{"compound": "K2PdSe2", "space_group": "Cmc21", "method": "HSE06 hybrid DFT", "enthalpy of formation [eV atom⁻¹]": -1.04}
{"compound": "Mg2Hg4S2Te3Se", "space_group": "Cm", "method": "MACE-MPA-0 (machine-learned potential)", "enthalpy of formation [eV atom⁻¹]": -0.49}
{"compound": "MnAlSi", "space_group": "P4/nmm", "method": "SevenNet-l3i5 (machine-learned potential)", "enthalpy of formation [eV atom⁻¹]": -0.35}
{"compound": "Mg2Zn3STe4", "space_group": "R3m", "method": "DFT-LDA", "enthalpy of formation [eV atom⁻¹]": -0.59}
{"compound": "Hg2MgZn3SSe5", "space_group": "Cm", "method": "DFT-LDA", "remark": "doubtful: it includes the strain energy of another functional's geometry", "enthalpy of formation [eV atom⁻¹]": -0.57}
{"compound": "AlIn7", "space_group": "P-6m2", "method": "r2SCAN meta-GGA", "enthalpy of formation [eV atom⁻¹]": 0.09}
{"compound": "PtSSe", "space_group": "R-3m", "system": "sheet, 1L", "method": "PET-OMat-S (machine-learned potential)", "remark": "doubtful: it includes the strain energy of another functional's geometry", "enthalpy of formation [eV atom⁻¹]": -0.36}
{"compound": "TiPt2S5Se", "space_group": "P3m1", "method": "r2SCAN-L", "remark": "doubtful: it includes the strain energy of another functional's geometry", "enthalpy of formation [eV atom⁻¹]": -0.74}
{"compound": "Pd6SnSb2", "space_group": "P-62m", "method": "MS-PBEl", "remark": "doubtful: it includes the strain energy of another functional's geometry", "enthalpy of formation [eV atom⁻¹]": -0.52}
{"compound": "PbSn5Se5S", "space_group": "Cm", "method": "PET-MAD-S 1.6 (machine-learned potential)", "enthalpy of formation [eV atom⁻¹]": -0.46}
{"compound": "La2Ni2Au", "space_group": "Cmmm", "method": "optB86b-vdW", "remark": "doubtful: it includes the strain energy of another functional's geometry", "enthalpy of formation [eV atom⁻¹]": -0.57}
{"compound": "Mg2Cd2AsSe2I", "space_group": "P1", "method": "rVV10", "remark": "doubtful: it includes the strain energy of another functional's geometry", "enthalpy of formation [eV atom⁻¹]": -0.75}
{"compound": "Ti4Ir4SiGe3", "space_group": "Pm", "method": "HSE06 hybrid DFT", "remark": "doubtful: the cells may differ in a second way, such as a distortion that only some of them made, so their differences needn't come from the stated change", "enthalpy of formation [eV atom⁻¹]": -0.93}
{"compound": "MgCuSTe", "space_group": "Cc", "method": "DFT (PBEsol)", "enthalpy of formation [eV atom⁻¹]": -0.53}
{"compound": "Mg3La3PdIn2", "space_group": "P-62m", "method": "MACE-MPA-0 (machine-learned potential)", "enthalpy of formation [eV atom⁻¹]": -0.51}
{"compound": "MnCoZn2", "space_group": "I4/mmm", "method": "DFT-LDA", "remark": "doubtful: it includes the strain energy of another functional's geometry", "enthalpy of formation [eV atom⁻¹]": 0.04}
{"compound": "Rh4InSe8", "space_group": "F-43m", "method": "DFT (PBEsol)", "enthalpy of formation [eV atom⁻¹]": -0.42}
{"compound": "W2S3Te", "space_group": "P2/m", "system": "sheet, 1L", "method": "rev-vdW-DF2", "enthalpy of formation [eV atom⁻¹]": -0.67}
{"compound": "Ba2TaO4", "space_group": "I4/mmm", "method": "DFT (PBEsol)", "enthalpy of formation [eV atom⁻¹]": -2.90}
{"compound": "SrCa4O5", "space_group": "C2/m", "method": "HSE06 hybrid DFT", "enthalpy of formation [eV atom⁻¹]": -2.93}
{"compound": "NbMoHfTiO8", "space_group": "P2", "method": "DFT (PBEsol)", "enthalpy of formation [eV atom⁻¹]": -2.78}
{"compound": "HfZrNbN2", "space_group": "R3m", "method": "SG4", "remark": "doubtful: it includes the strain energy of another functional's geometry", "enthalpy of formation [eV atom⁻¹]": -1.44}
{"compound": "Li2CuAgO4", "space_group": "Pmm2", "method": "HSE06 hybrid DFT", "remark": "doubtful: it includes the strain energy of another functional's geometry", "enthalpy of formation [eV atom⁻¹]": -0.65}
{"compound": "NiTeO4", "space_group": "Imma", "method": "DFT (PBEsol)", "remark": "not the ground state", "enthalpy of formation [eV atom⁻¹]": -0.78}